Computed values

[r²SCANh] beta-bismuth arsenate: theoretical bandgap energy = 4.37 eV
[r²SCAN] wurtzite-kesterite copper zinc silicon selenide: ΔH_f = -0.49 eV per atom
[r²SCAN] Ti2BeP in Pmn21, orthorhombic: volume per atom = 13.1 A^3/atom
[r²SCAN+rVV10] ThZr2Te6 in R-3, rhombohedral: volume per atom = 34.0 A^3/atom
[r²SCAN] FeBe in P63/mmc, hexagonal: maximum atomic magnetic moment μ_max = 2.73 μ_B, saturation magnetization = 0.00 T, spin polarization ratio at the Fermi energy (absolute value) = 0.0 %, ferromagnetic stabilization energy relative to the lowest competing magnetic order = -11 meV per magnetic atom
[r²SCAN] Mn3Co3B2 in Amm2: ΔH_f = -0.28 eV per atom
[r²SCANh] wakefieldite-(Nd) (neodymium vanadate) (remark: 4f levels left out): theoretical bandgap energy = 4.29 eV; vs experiment: optical gap = 3.72 eV (zircon, single crystal, 298 K, UV-vis absorption)
[r²SCAN+rVV10] Pb4SbS5 in R-3m, rhombohedral: density = 7.19 g/cc, energy relative to competing phases = 95 meV/atom, cohesion energy = 3.56 eV per atom, DOS at the Fermi level = 0.28 per eV per atom
[r²SCAN+rVV10] vacancy-ordered double perovskite rubidium hexabromotitanate(IV): volume per atom = 31.2 A^3/atom
[HSE] NaLi2Sb in Fm-3m, cubic: theoretical direct gap E_g^dir = 2.45 eV, theoretical band gap in the presence of spin-orbit coupling = 1.01 eV, density = 3.37 g/cc, energy relative to competing phases = -10 meV/atom
[r²SCAN+rVV10] Tl2BaSnTe4 in I-42m: modulus of rigidity = 8 GPa, E = 21.6 GPa
[optB86b-vdW] TeSe5 in C2, monoclinic: density = 5.47 g/cc, energy relative to competing phases = 4 meV/atom
[GGA-PBE] LuIrBeSi2 in I-4m2, tetragonal: volume per atom = 15.1 A^3/atom
[r²SCAN] Au3Al in Pm-3m: density = 15.27 g/cc, energy relative to competing phases = 89 meV/atom, cohesion energy = 3.63 eV per atom, DOS at the Fermi level = 0.29 per eV per atom
[r²SCAN] plutonium dodecaboride (PuB12) in Fm-3m, cubic: volume per atom = 8.0 A^3/atom
[HSE] CaSbF7 in Imma, orthorhombic: theoretical direct gap E_g^dir = 6.34 eV
[r²SCAN] Li2PdF5 in I4/m: volume per atom = 11.8 A^3/atom
[GGA-PBE] RbV2O4 in C2/m: volume per atom = 14.3 A^3/atom
[r²SCAN+U] MoO(P2O7) in P1, element: Li: avg. E_bind of interstitial Li = 4.28 eV per atom, average lithium insertion voltage = 4.28 V, volume expansion upon Li insertion = -0.1 %, number of Li atoms inserted per formula unit = 1, E_hull of the Li-filled phase (that phase excluded from the hull) = 29 meV/atom
[r²SCAN] LiAlSiS4 in I-4, tetragonal: density = 2.12 g/cc, energy relative to competing phases = 5 meV/atom, cohesion energy = 4.26 eV per atom
[r²SCAN] Ba2CuPdO4 in P21/m, monoclinic: maximum atomic magnetic moment μ_max = 0.48 μ_B, saturation magnetization = 0.00 T, ferromagnetic stabilization energy relative to the lowest competing magnetic order = -74 meV per magnetic atom
[GGA-PBE] Co4NiPt in P-6: density = 11.49 g/cc, energy relative to competing phases = 22 meV/atom, cohesion energy = 5.11 eV per atom, DOS at the Fermi level = 0.81 per eV per atom
[GGA-PBE] NiSi3P4 in P-43m: net magnetization = 0.00 μB per atom
[r²SCAN] TiFe2Co4Al in P4/mmm, tetragonal: net magnetization = 1.35 μB per atom